{"formula": "adsorbate-free Rh (111) facet", "case": "O atom (in C4MoO4; bonded to C; O-C 1.17 Å) of reacted Mo(CO)6 (split into C4MoO4 (on Rh) and 2 × CO (on Rh)), adsorbed at a surface density of 1.01 × 10¹⁴ per cm²", "xc": "RPBE ΔSCF on r2SCAN+rVV10 geometries", "remark": "not checked against measurements; other products may be lower", "shift in oxygen 1s binding energy, referred to the vacuum level by adding the adsorbate-free surface's work function, from that of oxygen bonded to carbon in molybdenum hexacarbonyl vapor [eV]": -3.66}
{"formula": "CHICO* on Ru(0001)", "xc": "RPBE//rev-vdW-DF2", "remark": "the same calculation in rev-vdW-DF2 missed its lab check on binding energies; some starts fell apart, so it may be short-lived", "adsorption free energy in the harmonic approximation at 200 °C and 10 Pa [eV]": -0.40, "adsorption free energy in the harmonic approximation at 300 °C and 10 Pa [eV]": -0.10, "adsorption free energy in the harmonic approximation at 400 °C and 10 Pa [eV]": 0.19}
{"formula": "aqueous conversion of [NbO(O2)(OH)(H2O)3] (distorted pentagonal bipyramidal, singlet, ligand bound by 2 O) to [Nb(O2)(OH)3(H2O)2] (pentagonal bipyramidal, singlet, ligand bound by 2 O)", "case": "balanced by liquid water; ligand, in any protonation state: peroxide", "xc": "ωB97M-V/SMD//B3LYP-D4 with no outer waters", "remark": "not checked against measurements", "standard ΔG at 25 °C [kJ mol⁻¹]": -9.9}
{"formula": "a-In–Ga–Zn–O with cation ratio In:Ga:Zn = 2:3:1", "case": "In atom (neighbours O at 2.07, 2.10, 2.17, 2.19 and 2.44 Å; nearest metal Ga at 3.13 Å; 2.13 Å from the defect) at an O vacancy (charge +1; the missing O was bonded to 1 In and 2 Ga; nearest metals Ga at 1.8 Å, In at 2.1 Å, Ga at 2.6 Å, Ga at 3.4 Å and Ga at 3.7 Å)", "xc": "HSE06 on r2SCAN geometries", "remark": "a learned potential made the glass; this form is never the stable one in HSE06", "s-orbital spin population in the atom's PAW sphere [electrons]": 0.060, "p-electron spin moment of the atom within its PAW sphere [electrons]": 0.038, "d contribution to the atomic spin moment inside the PAW sphere [electrons]": 0.009}
{"formula": "a-In–Ga–Zn–O with cation ratio In:Ga:Zn = 2:1:3", "case": "O atom (bonded to 2 In, 1 Ga and 1 Zn; 3.89 Å from the defect) at interstitial H (charge +1; as a hydroxyl; nearest metals Ga at 2.4 Å, In at 2.6 Å, In at 2.7 Å, In at 2.8 Å and In at 3.1 Å)", "xc": "LAK on r2SCAN geometries", "remark": "such values missed their lab check; a learned potential made the glass", "¹⁷O quadrupole coupling C_Q (eQV_zz/h) [MHz]": -2.66}
{"formula": "a-Si₃N₄ with 4.3 NH₂/nm² and 4.3 NH/nm²", "case": "reaction [C5H7O2]* + Hf(NO3)4 → NO3* + [C5H7O2]Hf(NO3)3 at a full inhibitor layer of acetylacetone (enol) (bound by Hacac + NH2* → C5H7O2* + NH3; 3.4 per nm²), less one molecule per cell,, at a gas pressure of 10 Pa, in a 1.16 nm² simulation cell", "xc": "transition-state theory on optB88-vdW//r2SCAN+rVV10", "remark": "not checked against measurements; from a constrained structure, not a true saddle; its edge-sharing tetrahedra may be unusually reactive; one patch of a glass that a learned potential made; the slab has a lower form; with estimated vibrations", "log10 of the rate constant from the adsorbed state in s⁻¹ at 250 °C": -13.8}
{"formula": "MnP-type nickel monosilicide", "sg": "#62", "case": "point defect Sb_Ni", "xc": "PBEsol", "remark": "not checked against measurements", "ΔE^f (hydrostatic, ΔV/V0 = -1.5%) [meV]": 292, "ΔE^f (hydrostatic, ΔV/V0 = +1.5%) [meV]": -286, "ΔEf at -2% biaxial strain in the (001) plane [meV]": 507, "ΔEf at +2% biaxial strain in the (001) plane [meV]": -578, "strain-induced shift in formation energy, uniaxial stress along [100], ε = -1% [meV]": 32, "strain-induced shift in formation energy, uniaxial stress along [100], ε = +1% [meV]": -36}
{"formula": "a-InGaO (In:Ga = 3:1)", "case": "In atom (bonded to 6 O; 3.92 Å from the defect) at interstitial H (charge +1; as a hydroxyl; nearest metals In at 2.6 Å, In at 2.7 Å, In at 2.8 Å, Ga at 2.9 Å and In at 3.5 Å)", "xc": "HSE06 on r2SCAN geometries", "remark": "such values missed their lab check, which had only other elements; a learned potential made the glass; the sign means little, as η is near 1", "C_Q (e²qQ/h) of ¹¹⁵In [MHz]": 174}
{"formula": "InGaZnO₄ (amorphous, 6.9 surface OH per nm²)", "case": "Si atom (in Cl2HSi; bonded to H and 2 Cl, and to O of the surface) of reacted SiHCl3 (split into Cl2HSi (on O) and Cl (on Ga)), adsorbed at a surface density of 0.86 × 10¹⁴ per cm²", "xc": "r2SCAN on r2SCAN+rVV10 geometries", "remark": "one small patch, and a learned potential made the glass; the surface is metastable, as it has a lower form; other products may be lower", "Si Bader charge (ground state) [e]": 2.90, "final-state Bader charge of Si, including the core-hole charge [e]": 2.47, "core-hole-induced increase in the adsorbate's Bader electron count (overestimates CT)": 0.31}
{"formula": "amorphous In-Ga-Zn oxide (In:Ga:Zn = 2:1:1)", "case": "O atom (bonded to 2 In, 1 Ga and 1 Zn at 1.85 to 2.33 Å), defect-free, quenched sample 5", "xc": "LAK on r2SCAN geometries", "remark": "such values missed their lab check; a learned potential made the glass", "¹⁷O quadrupole coupling C_Q (eQV_zz/h) [MHz]": -1.63}
{"formula": "a-InGaO (In:Ga = 1:5)", "case": "O atom (bonded to 3 Ga; 3.85 Å from the defect) (the higher in coupling of 2 such) at interstitial H (charge +1; as a hydroxyl; nearest metals Ga at 2.4 Å, Ga at 2.6 Å, In at 2.7 Å, Ga at 2.9 Å and Ga at 3.6 Å)", "xc": "r2SCAN", "remark": "such values missed their lab check; a learned potential made the glass", "¹⁷O quadrupole coupling C_Q (eQV_zz/h) [MHz]": 6.21, "quadrupole asymmetry parameter η": 0.14}
{"formula": "WSi₂ (tungsten disilicide)", "sg": "#139", "case": "point defect Co_W", "xc": "PBEsol on r2SCAN geometries", "local magnetic moment on Co [μ_B]": 0.56}
{"formula": "Ti(NMe2)4 adsorbed on bare Ti(0001)", "case": "coverage 0.84 per nm², intact", "xc": "vdW-DF2", "remark": "the same calculation in r2SCAN+rVV10 missed its lab check; at best metastable, as a reacted form is lower in r2SCAN+rVV10", "adsorption energy E_ads (negative = exothermic) [eV]": -1.78}
{"formula": "the gas-phase reaction Fe(dmp)3 → Fe(dmp)2 + dmp", "case": "dmp: 3-dimethylaminopropyl", "xc": "ωB97M(2)//PBE0-D3(BJ)", "remark": "not checked against measurements; a ground state's spin is unsure", "ΔH_diss(298 K) of the bond [kJ mol⁻¹]": 156.4}
{"formula": "a-SiO₂ with an OH site density of 4.1 sites/nm²", "case": "reaction O-H* + Hf(NMe2)4 → O-Hf(NMe2)3* + HNMe2 (Hf(NMe2)4 = tetrakis(dimethylamido)hafnium) at a full inhibitor layer of acetic acid (bound by AcOH + OH* → C2H3O2* + H2O; 3.4 per nm²), supercell area of 1.45 nm²", "xc": "optB88-vdW//r2SCAN+rVV10", "remark": "not checked against measurements; from a constrained structure, not a true saddle; one patch of a glass that a learned potential made; the slab has a lower form", "ETS relative to the separated reactants [eV]": -0.12, "Ea from the adsorbed state [eV]": 1.15}
{"formula": "(101̄0) 180° domain wall in wurtzite Al₀.₇₅₀Sc₀.₂₅₀N", "case": "zigzag inversion domain wall IDB*, one random distribution of the alloying elements, 216 sites in the model", "xc": "LDA on r2SCAN+rVV10 geometries", "remark": "not checked against measurements", "domain-wall energy [mJ/m²]": 165, "mean areal energy barrier for flat-wall motion over one step [mJ/m²]": 365}
{"formula": "rock salt-type GaN:Mg,Hf (16.7% Mg, 16.7% Hf, relative to all cations)", "case": "σ = 0, single SQS configuration, Ga₃₂Mg₈Hf₈N₄₈", "xc": "r2SCAN+rVV10", "N effective coordination number": 5.9, "average length of bonds to N [Å]": 2.144}
{"formula": "monoclinic zirconium dioxide", "case": "point defect Auᵢ", "xc": "HSE06", "d_min(Au–O), q = +3 [Å]": 1.96, "d_min(Au–O), q = +1 [Å]": 2.04, "d_min(Au–O), q = -1 [Å]": 2.19}
{"formula": "polar orthorhombic (Pca21) HfO2 with Ta on 6.25% of the cation sites and N on 3.12% of the anion sites", "case": "stress-free, one quasi-random Hf30Ta2O62N2 cell, lowest unconstrained path found for polarization reversal in 32 formula units", "xc": "r2SCAN+rVV10", "saddle-point volume per cation site [Å³]": 32.77, "theoretical bandgap energy (at the transition state) [eV]": 4.1}
{"formula": "Ga₂O₃ with an amorphous structure", "case": "metal atom (of those within 4 Å) whose 1s level changes most at an O vacancy (charge +2)", "xc": "HSE06 ΔSCF on r2SCAN geometries", "remark": "not checked against measurements; a learned potential made the glass; some sites aren't minima in HSE06; some sites include a lasting rearrangement of the glass", "1σ of the Ga 2p CLS (N = 16 sites with Ga as that atom) [eV]": 0.48}
{"formula": "initially bare AlN(10-10), after adsorbing 3.2 HCl per nm²", "case": "0.93 nm² cell", "xc": "r2SCAN+rVV10", "remark": "from a provisional projection", "⟨ICOHP⟩ of Cl–Al bonds, added Cl bound to 1 Al [eV]": -7.17, "average Cl–Al ICOBI of added Cl atoms coordinated to 1 Al": 0.82}
{"formula": "Mo₅Si₃ (pentamolybdenum trisilicide)", "sg": "#140", "case": "atomic site-swapping disorder, degree of long-range order η = 0.76, 1 for perfect order, 0 for a random alloy, no lattice vibrations, isotropic average", "xc": "r2SCAN + Kubo-Greenwood on PBEsol geometries", "remark": "not checked against measurements", "electrical resistivity in the T → 0 limit [μΩ-cm]": 141}
{"formula": "a 5-atom Au cluster on Pt(111)", "case": "lowest flat-lying form", "xc": "r2SCAN+rVV10", "remark": "the program warned about an electronic state", "smallest Au-Au separation within the cluster [Å]": 2.76, "min. distance to a surface platinum atom [Å]": 2.69, "Q_Bader of the cluster [e]": 0.02, "Σm_Hirshfeld over the cluster atoms (spin only) [μ_B]": 0.0, "binding energy of the cluster to the surface, relative to the free cluster in the same frozen geometry (positive if bound) [eV]": 9.14}
{"formula": "ZnO (hexagonal, P63mc) with 6.25% I occupancy on the O site (2.6×10²¹ cm⁻³)", "case": "without spin-orbit coupling, periodic arrangement of neutral dopant atoms, undoped bulk r2SCAN cell dimensions", "xc": "TASK on r2SCAN geometries", "remark": "not checked against measurements", "ratio of free-electron concentration to dopant concentration": 1}